First-principles data

A Zn atom (bonded to 4 O; 2.65 Å from the defect) at interstitial H (charge -1; as H on metal; nearest metals Zn at 1.6 Å, In at 1.9 Å, Zn at 2.7 Å, Zn at 2.8 Å and Zn at 2.8 Å) in amorphous InZnO_x (In/Zn = 1/2) was studied in r²SCAN (remark: such values missed their lab check; a learned potential made the glass; the structure isn't a minimum in HSE06; usually not the lowest form at this charge), where its ⁶⁷Zn quadrupole coupling constant (C_Q) equals 16.6 MHz and its asymmetry parameter of the nuclear quadrupole interaction equals 0.11.

Within transition-state theory on optB88-vdW//r2SCAN+rVV10, MoOCl4 adsorbed on a full inhibitor layer of ethanol (bound by EtOH → C2H5O* + ½ H2; 5.9 per nm²) on bare Mo(110) (1.54 nm² cell) (remark: not checked against measurements; the adsorbed precursor is ionized, so this holds only at about one per cell; with estimated vibrations) is found to have an activation energy for molecular desorption from the Arrhenius equation at 400 °C of 2.53 eV, a common logarithm of k_des in s⁻¹ for the molecularly adsorbed species leaving intact at 250 °C of -7.8, a common logarithm of k_des in s⁻¹ for the molecularly adsorbed species leaving intact at 400 °C of -2.3 and a common logarithm of k_des in s⁻¹ for the molecularly adsorbed species leaving intact at 550 °C of 1.1.

A Ga atom (bonded to 4 O at 1.78 to 1.92 Å) in InGaZnO4 in a low-density amorphous state at 5.53 g/cm³ (defect-free, quenched sample 4) was studied in r²SCAN (remark: such values missed their lab check; a learned potential made the glass), where its ⁷¹Ga quadrupolar coupling constant C_Q equals -26.6 MHz and its asymmetry parameter of the nuclear quadrupole interaction equals 0.85.

Within r2SCAN+rVV10, free-standing monolayer 1H-MoS2 with one Re_Mo substitutional defect and one adsorbed In atom (where it lands) is found to have a QB(In) of 0.71 e, a Hirshfeld magnetic moment of In of 0.00 Bohr magnetons, a net magnetic moment (spin) of 0 Bohr magnetons and a nearest-neighbour In–S distance of 2.85 Å.

An Al atom (in C2H6Al; bonded to 2 C, and to 2 Ru of the surface) of reacted AlHMe2 (split into C2H6Al (on Ru) and H (on Ru)) on clean RuAl(110) surface (coverage 1.00 per nm²) was studied in r2SCAN+rVV10 (remark: other products may be lower), where its distance from Al to its nearest bonded C neighbour equals 1.95 Å, its longest Al–C bond length equals 2.20 Å, its d_min(Al_ads–Ru_surf) equals 2.45 Å, its longest Al–Ru(surf) bond length equals 2.46 Å and its vertical distance above the highest heavy atom of the adsorbate-free surface equals 2.0 Å.

Ag single atom on pristine 1H-phase WSe2 monolayer, free-standing (where it lands, in a periodic sheet of 81 atoms) was studied in r2SCAN+rVV10, where its highest occupied eigenvalue aligned to the electrostatic vacuum potential on the atom's side equals -4.30 eV and its LUMO energy relative to the vacuum level on the atom's side equals -3.77 eV.

Within RPBE//rev-vdW-DF2, CHCCHCCCH* → CHCCCHCC* + H* on Ru(10-11) (remark: not checked against measurements) is found to have a ΔE_rxn (species adsorbed separately) of -0.07 eV.

the gas-phase reaction [In(OtBu)3]2 → 2 In(OtBu)3 was studied in ωB97M(2)//PBE0-D3(BJ) (remark: not checked against measurements), where its ΔH_diss(298 K) equals 236.1 kJ/mol.

gaseous Al(dmap)Cl2 (10 Pa in 100 Pa of N2, dmap: 1-dimethylamino-2-propoxide) was studied in unimolecular rate theory on ωB97M(2)//PBE0-D3(BJ) (remark: the same calculation in ωB97M-V missed its lab check on main-group rates), where its common logarithm of the total one-step unimolecular decomposition rate constant, in s⁻¹, at 100 °C equals -23.2, its common logarithm of the total one-step unimolecular decomposition rate constant, in s⁻¹, at 200 °C equals -14.4, its common logarithm of the total one-step unimolecular decomposition rate constant, in s⁻¹, at 300 °C equals -9.5, its common logarithm of the total one-step unimolecular decomposition rate constant, in s⁻¹, at 400 °C equals -5.9 and its temperature where the summed rate of all one-step unimolecular decomposition channels equals 0.01 s⁻¹ equals 540 °C.

Within ωB97M(2)//PBE0-D3(BJ), the gas-phase reaction ZrCl3(O2CH) → ZrCl3 + O2CH (remark: not checked against measurements) is found to have a BDE at 298 K of 511.7 kJ/mol.

Within HSE, Au on Si's site in 3C-SiC (space group F-43m) is found to have a shortest Au–C separation, defect charge +2 of 2.08 Å, an Au displacement from the ideal lattice site, charge state +2 of 0.02 Å, a shortest Au–C separation, defect charge +1 of 2.09 Å, an Au displacement from the ideal lattice site, charge state +1 of 0.01 Å, a shortest Au–C separation, defect charge 0 of 2.12 Å and an Au displacement from the ideal lattice site, charge state 0 of 0.01 Å.

the transition state of the gas-phase ligand metathesis of HfF4 with SiH2Cl2 yielding HfClF3 and SiH2ClF (singlet path) was studied in ωB97X-D3(BJ), where its length of the breaking Hf–F bond equals 2.16 Å, its MBO of the breaking Hf–F bond equals 0.38, its length of the breaking Si–Cl bond equals 2.42 Å, its MBO of the breaking Si–Cl bond equals 0.57, its r(Hf–Cl) for the bond being formed equals 2.50 Å and its Mayer bond order of the incipient Hf···Cl bond equals 0.63.

the gas-phase dissociative electron attachment e⁻ + Zr(OEt)3 → Zr(OEt)2 + OEt⁻ was studied in r2SCAN-D4//ωB97X-D3(BJ) (remark: not checked against measurements; a ground state's spin is unsure), where its thermochemical reaction threshold ΔE(0 K) equals 3.53 eV.

Within ωB97M-V//PBE0-D3(BJ), the gas-phase reaction Ta(OH)2 → Ta(OH) + OH (remark: not checked against measurements; spin-contaminated; a ground state's spin is unsure; spin-orbit coupling is treated only roughly) is found to have a BDE at 298 K of 557.9 kJ/mol, a Gibbs free energy change of the reaction at 298 K and 1 bar of 515 kJ/mol, a Gibbs free energy change of the reaction at 500 K and 1 bar of 486 kJ/mol and a Gibbs free energy change of the reaction at 700 K and 1 bar of 458 kJ/mol.

Within scalar-relativistic CCSD(T), an isolated Cr⁰–Br⁰ atom pair (lowest electronic state found, head-on collision, by centre-of-mass energy) (remark: not checked against measurements; less sure, as one determinant describes the pair poorly) is found to have an apsis of the collision at 100 eV of 1.032 Å.

Within rev-vdW-DF2, SiBr on tetragonal WSi2(112) with Si termination is found to have a net QTAIM charge on the adsorbate of -0.09 e, a work function change upon adsorption at one adsorbate per 1.24 nm² of 0.07 eV and a highest harmonic vibrational frequency of the adsorbate of 481 cm-1.

Within harmonic transition-state theory on RPBE//rev-vdW-DF2, dissociation of adsorbed CH2C into CHC* and H* on Si-terminated NiSi2(111) is found to have a 200 °C forward rate constant, log10(k/s⁻¹) of 0.7, a 300 °C forward rate constant, log10(k/s⁻¹) of 3.1, a 400 °C forward rate constant, log10(k/s⁻¹) of 4.8 and a base-10 logarithm of the per-site reverse rate constant in s⁻¹ at 300 °C and unit coverages of 7.6.

Within PBEsol on HSE06 geometries, Cu on In's site in bixbyite In2O3 (space group Ia-3) (charge -1, spin 1/2, on the In site with 6 O at a mean 2.19 Å, about C2 symmetry, nucleus: In with 6 O at 2.13 to 2.27 Å, 3.41 Å from the atom with the most spin, mean of 2 alike) (remark: the isotropic part lacks core polarization) is found to have a Fermi contact hyperfine parameter a of ¹¹⁵In of -50.1 MHz and an axial hyperfine parameter b for indium-115 (with A∥ = a + 2b) of 0.06 MHz.

The Zr_Cd defect in wurtzite cadmium sulfide (space group P63mc) was studied in DD-RSH-CAM (remark: a further charge may be stable), where its most positive stable charge equals 2 e and its minimum stable charge q_min equals 0.00 e.

Within RPBE, O migration by the vacancy mechanism in rock-salt TiC (space group Fm-3m) (path: the lowest for long-range travel, on C's site, paired with a vacancy of C) (remark: a rival form or path lies close; not checked against measurements) is found to have a migration volume (positive if pressure raises the barrier) of 5.4 Å³, a dE_m/dε for in-plane biaxial strain, (001) plane (ε > 0 in tension, min. over orientations) of -171 meV/%, a highest slope of migration energy vs. tensile biaxial strain in the (001) plane among hop orientations of -97 meV/%, a minimum strain derivative of the migration barrier over orientations, uniaxial stress along [100] (tensile strain positive) of -69 meV/% and an upper limit over orientations of the slope of hopping barrier versus tensile strain, uniaxial loading along [100] of -10 meV/%.

Within rev-vdW-DF2, the band of the antisymmetric Si-N stretch of NH bonded to two Si (one mode per cell) at the reacting site before the step N-H* + Hf(NMe2)4 → N-Hf(NMe2)3* + HNMe2 on β-phase Si3N4 (0001) surface with areal densities of 6.0 NH2/nm² and 6.0 NH/nm² (1.5 nm² cell) (remark: such values missed their lab check in r2SCAN+rVV10; less sure, as it couples to atoms that were held) is found to have a harmonic vibrational frequency of 926 cm-1.

An O atom (bonded to 3 In and 1 Zn; 3.52 Å from the defect) at an O vacancy (charge +2; the missing O was bonded to 3 In and 1 Zn; nearest metals Zn at 2.1 Å, In at 2.2 Å, In at 2.3 Å, In at 2.3 Å and Ga at 3.4 Å) in non-crystalline In–Ga–Zn oxide with [In]:[Ga]:[Zn] = 10:1:1 was studied in LAK on r2SCAN geometries (remark: such values missed their lab check; a learned potential made the glass), where its NQCC C_Q for ¹⁷O equals 3.08 MHz.

An N atom (in a molecule with no bond to the surface; bonded to 3 C; accepting an H bond from O) of intact adsorbed NMe3 on a-SiO2 functionalized with OH at 4.1 groups/nm² (coverage 0.69 per nm²) was studied in HSE06 ΔSCF on r2SCAN+rVV10 geometries (remark: its lab check passed, but had no case like this; one small patch, and a learned potential made the glass; the surface is metastable, as it has a lower form; at best metastable, as a reacted form is lower), where its N 1s XPS peak position on a binding-energy scale zeroed at the adsorbate-free surface's vacuum level and calibrated with one measured line equals 405.96 eV.

The reaction HfCl4 → HfCl3* + Cl* at a full inhibitor layer of ethanol (bound by EtOH → C2H5O* + ½ H2; 6.7 per nm²), less one molecule per cell, on W(110) (clean surface) (1.48 nm² cell) was studied in optB88-vdW//r2SCAN+rVV10 (remark: not checked against measurements; from a constrained structure, not a true saddle; the inhibitors move aside, over an unknown barrier; the reference layer relaxed to a lower form; the top may be a constrained point on the way into the layer), where its transition-state energy referenced to the reactants at infinite separation equals 0.19 eV and its TS energy on the inhibited surface relative to that on the uninhibited surface, each at its best site equals 2.63 eV.